Simulation summary

PBEsol on r2SCAN+rVV10 geometries gives a vacuum-separated Hf₀.₅Zr₀.₅O₂ (001) slab containing 6 cation layers and constructed from the monoclinic structure (space group P21/c) (2×1 lateral cell, Hf and Zr alternating plane by plane, bare surfaces, 2 La on Hf sites and 1 O vacancy per 53 Å² cell, dopants in the middle layers) (remark: not checked against measurements; its sign can depend on which middle layer the dopants took) a doping-induced shift in the vacuum-level offset (high-E_vac side minus low-E_vac side, as assigned before doping) of -0.21 eV.

LDA on r2SCAN+rVV10 geometries predicts that a vacuum-separated Hf₀.₅Zr₀.₅O₂ (001) slab containing 6 cation layers and constructed from the monoclinic structure (space group P21/c) (Hf and Zr in alternate planes, 2×1 cell, bare, doped with 1 Y for Hf and 1 interstitial H per 53 Å² cell, dopants in the middle layers) (remark: not checked against measurements; its sign can depend on which middle layer the dopants took) has a doping-induced shift in the vacuum-level offset (high-E_vac side minus low-E_vac side, as assigned before doping) of -0.26 eV.